Calculated properties

glassy ZnSnO3, reaction Zn-O + NH3 → Zn-NH2 + H-O of one molecule with one Zn-O bond, site: one bond selected for low TS energy, length: 2.01 Å, attacked Zn neighbours: 4 O, leaving O neighbours: 2 Sn + 1 Zn, angles to the bond at O: 98°, 132° by rev-vdW-DF2 on r2SCAN+rVV10 geometries (remark: barely checked against measurements; a learned potential made the glass; other bonds change too; probably about 0.2 eV too low, to judge by coupled cluster on molecules; the search is unsure in glasses with a metal; the energy may include a settling of the glass; a higher saddle may lie on the way) => TS energy (relative to the isolated molecule and bare glass) 1.11 eV
glassy Na2Si2O5, reaction Na-O + NH3 → Na-NH2 + H-O of one molecule with one Na-O bond, minimum from a search over such bonds by PBE0-D3(BJ) on r2SCAN+rVV10 geometries (remark: barely checked against measurements; a learned potential made the glass; probably about 0.2 eV too low, to judge by coupled cluster on molecules; the search is unsure in glasses with a metal; includes a lasting rearrangement of the glass) => TS energy (relative to the isolated molecule and bare glass) 0.39 eV
borophosphosilicate glass with three B and two P to 14 Si (modelled as Si28B6P4O75), reaction B-O + HBr → B-Br + H-O of one molecule with one B-O bond, at one 1.36 Å bond picked as typical, with the attacked B bonded to 3 O, and the leaving O to 1 B and 1 Si at an angle of 137° to the bond by PBE0-D3(BJ) on r2SCAN+rVV10 geometries (remark: barely checked against measurements; the glass is a bond-switching model; probably about 0.2 eV too low, to judge by coupled cluster on molecules; the attacked bond doesn't fully break) => TS energy (relative to the isolated molecule and bare glass) 1.24 eV, reaction barrier measured from the molecule's most stable state beside the bond 1.09 eV
hydroxylated hexagonal La2O3(0001) at a coverage of 10.0 OH per nm², reaction O-H* + WF6 → O-WF5* + HF (first ligand exchange), 1.20 nm² slab cell by r2SCAN+rVV10 (remark: this method missed its lab check on barriers; a higher saddle may lie on the way; other bonds change too) => E_TS − E(separated reactants) -2.32 eV, reverse activation energy from the adsorbed products 0.80 eV